First-principles data

* NbPt [P2/m]: mBEEF near-Fermi-level density of states (DOS, window half-width ≈ 0.2 eV) 0.500 states/eV per atom
* GeLaRu$_{2}$Si [I4mm], under biaxial strain of +1.5% in the (001) plane: r²SCAN near-Fermi-level density of states (DOS, window half-width ≈ 0.2 eV) 0.413 states/eV per atom, total energy per atom referenced to zero strain 7.375 meV atom⁻¹, direction-averaged in-plane stress σ$_{ip}$ (positive for tension) 4.315 GPa